{"compound": "germanium monosulfide (GeS)", "space_group": "Cmcm, orthorhombic", "method": "GGA-PBE", "formation energy [eV/atom]": -0.22, "expt.": "GeS (Pnma): formation enthalpy = -69 kJ/mol (298 K)"}
{"compound": "BaReO3Cl3", "space_group": "P21", "method": "r2SCAN+rVV10", "formation energy [eV/atom]": -2.04}
{"compound": "RbBiO₂", "space_group": "R3̄m, rhombohedral", "method": "r²SCAN", "formation energy [eV/atom]": -1.32}
{"compound": "K₂Fe₅O₁₀", "space_group": "R3, rhombohedral", "method": "r2SCAN+U", "formation energy [eV/atom]": -1.45}
{"compound": "cesium metatitanate (Cs₂TiO₃)", "space_group": "Cmcm, orthorhombic", "method": "HSEsol", "formation energy [eV/atom]": -2.52}
{"compound": "szomolnokite (FeSO₄·H₂O)", "space_group": "C2/c, monoclinic", "method": "r2SCAN+U", "formation energy [eV/atom]": -1.48, "expt.": "formation enthalpy = -1.432 eV/atom (szomolnokite)"}
{"compound": "WFeP", "space_group": "Pnma, orthorhombic", "method": "GGA-PBE", "formation energy [eV/atom]": -0.46}
{"compound": "Na₂CdSe₂", "space_group": "C2/m, monoclinic", "method": "HSE", "formation energy [eV/atom]": -1.03}
{"compound": "Ni₃Be₂Zn₃", "space_group": "P4/mmm, tetragonal", "method": "r²SCAN", "formation energy [eV/atom]": -0.29}
{"compound": "CsZn3ScTe5", "space_group": "R3m", "method": "r²SCAN", "formation energy [eV/atom]": -0.92}
{"compound": "chlorine difluoride (ClF₂)", "space_group": "P1̄, triclinic", "method": "r2SCAN+rVV10", "formation energy [eV/atom]": -0.61}
{"compound": "TiPt₂", "space_group": "Immm, orthorhombic", "method": "r²SCAN", "formation energy [eV/atom]": -0.94}
{"compound": "PbMgSc₂O₅", "space_group": "Cmcm, orthorhombic", "method": "r²SCAN", "formation energy [eV/atom]": -2.97}
{"compound": "Cs₂PdI₄", "space_group": "P4/mmm, tetragonal", "method": "r2SCAN+rVV10", "formation energy [eV/atom]": -1.11}
{"compound": "TlTbF6", "space_group": "Amm2", "method": "r2SCAN+rVV10", "formation energy [eV/atom]": -3.29}
{"compound": "YCo₂Ge₂", "space_group": "I4/mmm, tetragonal", "method": "r²SCAN", "formation energy [eV/atom]": -0.55}
{"compound": "sodium lutetium tungstate (NaLuW₂O₈)", "space_group": "C2/c, monoclinic", "method": "r²SCAN", "formation energy [eV/atom]": -2.71}
{"compound": "YCuZnP₂", "space_group": "P3m1, trigonal", "method": "r2SCAN+rVV10", "formation energy [eV/atom]": -0.92}
{"compound": "tetragonal magnesium cobalt hydride", "method": "r2SCAN+rVV10", "formation energy [eV/atom]": -0.31, "expt.": "formation enthalpy = -0.279 eV/atom"}
{"compound": "Sr₃TeS₂", "space_group": "C2/m, monoclinic", "method": "r²SCAN", "formation energy [eV/atom]": -2.27}
{"compound": "YCoB₄", "space_group": "Cmmm, orthorhombic", "method": "r²SCAN", "formation energy [eV/atom]": -0.59}
{"compound": "Cs₃Al₄Rh₂F₂₁", "space_group": "C222₁, orthorhombic", "method": "r2SCAN+rVV10", "formation energy [eV/atom]": -3.19}
{"compound": "RhPS", "space_group": "P2₁3, cubic", "method": "r²SCAN", "formation energy [eV/atom]": -0.85}
{"compound": "TiCo4P", "space_group": "R3m", "method": "GGA-PBE", "formation energy [eV/atom]": -0.42}
{"compound": "cubic lead scandium niobate", "method": "r2SCANh", "formation energy [eV/atom]": -2.49}
{"compound": "BeAlBO₄", "space_group": "I2₁2₁2₁, orthorhombic", "method": "r²SCAN", "formation energy [eV/atom]": -2.84}
{"compound": "Fe₂BS", "space_group": "P6₃/mmc, hexagonal", "method": "r²SCAN", "formation energy [eV/atom]": -0.02}
{"compound": "silver antimony sulfide (AgSbS₂)", "space_group": "C2, monoclinic", "method": "r2SCAN+rVV10", "formation energy [eV/atom]": -0.21, "expt.": "AgSbS2 (phase not stated): formation enthalpy = -103 kJ/mol (298 K, EMF)"}
{"compound": "CuCl", "space_group": "P42/m", "method": "r2SCAN+rVV10", "formation energy [eV/atom]": -0.54, "expt.": "CuCl (cubic, F-43m): formation enthalpy = -136 kJ/mol, or -0.705 eV/atom"}
{"compound": "Mg6Ti8Nb4N17", "space_group": "I41/a", "method": "r²SCAN", "formation energy [eV/atom]": -1.50}
{"compound": "NaPd₂O₄", "space_group": "R3̄m, rhombohedral", "method": "r²SCAN", "formation energy [eV/atom]": -0.70}
{"compound": "Ba₂SrY₄O₉", "space_group": "R3, rhombohedral", "method": "r²SCAN", "formation energy [eV/atom]": -3.48}